Calculated properties

crystal  space group  case  theory  remark  result
monoclinic Zr₄Ta₂NbVGe₄  C2/m  -  MS-PBEl  -  density of states within about 0.4 eV of the Fermi level 0.541 states/eV per atom
monoclinic KGaSe₂  C2/c  -  r2SCAN  -  volume 30.3 Å³/atom
monoclinic MnCu₂Zn₆ (010)  C2/m  7.6 Å film  PET-OMat-S (machine-learned potential)  not the ground state  surface energy 1.13 J/m2
tetragonal Cs₂PoCl₂Br₄ (101)  I4/mmm  6.3 Å film  r2SCAN+SOC  -  calculated smallest direct gap 2.508 eV
orthorhombic CoZnSn  Ama2  -  MACE-MPA-0 (machine-learned potential)  -  shear modulus (Hill average) 45.91 GPa; Young's modulus (Hill average) 117.9 GPa; Poisson's ratio (Hill average) 0.284; longitudinal speed of sound in a polycrystal 4.421 km/s; transverse speed of sound in a polycrystal 2.429 km/s; elastic Debye temperature 311.8 K
triclinic LaAg₉Zn₃  P1̄  cadmium atom occupying a silver lattice site (Cd_Ag) (10-fold site), 1 in 18  r2SCAN  -  lattice constant a 5.274 Å; lattice constant b 7.105 Å; lattice constant c 7.194 Å; mean distance from the doped site to its 10 nearest neighbours 2.824 Å; change in volume per atom 0.669 %
orthorhombic ordered Ba₀.₅Sr₀.₅Al₂O₄  Imm2  neutral hydrogen interstitial (Hᵢ), 28-atom cell, from the pure elements  TM  doubtful: it includes the strain energy of another functional's geometry  formation energy 2.79 eV
InGa7P5As3  Pm  neutral O interstitial, 32-atom cell  r2SCAN  -  largest shift of a host atom 0.503 Å
orthorhombic Al₂BAs₃  Imm2  -  LDA  -  calculated band gap 0.76 eV
monoclinic Pd₃Ag₂Sn  P2/m  -  PBEsol  -  lowest optical phonon at the zone centre (negative if imaginary) 42.80 cm⁻¹
orthorhombic ordered Ta₀.₁₂₅Nb₀.₈₇₅P  Cmm2  neutral tantalum antisite on the niobium site (Ta_Nb) (site 3 of 4), 32-atom cell, from the pure elements  r2SCAN-L  doubtful: it includes the strain energy of another functional's geometry  formation energy 0.18 eV
tetragonal silver zinc tin sulfide  I4̄2m  -  MACE-MPA-0+D3(BJ) (machine-learned potential)  -  formation energy -0.43 eV/atom
CuSiO3  Pmma  -  r2SCAN  not the ground state  largest spin moment on one atom 0.719 μB
trigonal Ni₂AgIn₂ (112̄0)  P3m1  6.4 Å film  HSEsol  doubtful: it includes the strain energy of another functional's geometry  surface energy 1.23 J/m2
YLuCl2Br4  C2  -  HSE06+BSE  doubtful  binding energy of the lowest direct exciton 0.967 eV; energy of the lowest bright exciton 4.399 eV; refractive index at 589 nm with excitons 2.006
Ti3Mo13  Amm2  Nb substituting for Mo (site 6 of 7), 1 in 26  SevenNet-l3i5 (machine-learned potential)  -  substitution energy -0.20 eV
trigonal Ga₁₁GeSe₆S₆  P31m  close pair  r2SCAN+D3(BJ)  doubtful: the reference from which the result counts may be unsound  interaction energy of the pair (negative for attraction) -1.065 eV
monoclinic nickel metasilicate  C2/c  -  PET-OMat-S (machine-learned potential)  -  lowest optical phonon at the zone centre (negative if imaginary) 113.6 cm⁻¹
YNiCu  Pmma  neutral Y-on-Cu antisite, 24-atom cell  r2SCAN  -  density of states within about 0.4 eV of the Fermi level 0.675 states/eV per atom
monoclinic InGa₆P₄As₃  Cm  neutral phosphorus vacancy (V_P) (site 2 of 4), 42-atom cell  r2SCAN  -  mean outward shift of the defect site's first shell of neighbours -0.114 Å; largest shift of a host atom 0.553 Å
Ca3CrN3  Cmcm  neutral Cr vacancy, 28-atom cell, from the pure elements  PBEsol  -  formation energy 4.20 eV
rhombohedral MnCo₃  R3̄m  -  MACE-MPA-0 (machine-learned potential)  -  formation energy 0.01 eV/atom
monoclinic Sc₄SiAsS₂  P2/m  neutral arsenic antisite on the sulfur site (As_S) (site 2 of 2), 32-atom cell, from the pure elements  HSE06  doubtful: it includes the strain energy of another functional's geometry  formation energy 0.94 eV
Nb4Ga2BC  P-31m  -  optB86b-vdW  -  density of states within about 0.4 eV of the Fermi level 0.376 states/eV per atom